Computed values

With ωB97M-V//r2SCAN+rVV10, we obtain for the reaction Al* + F* + H(Me2amd)(g) → Al(Me2amd)* + HF(g) (Me2amd = N,N'-dimethylacetamidinate) at a top Al atom (originally bonded to 6 F) on (011̄2) surface of α-AlF₃ at its hexacoordinate site (1.92 nm² cell) (remark: not checked against measurements) a ligand uptake energy (negative = exothermic) of -1.00 eV.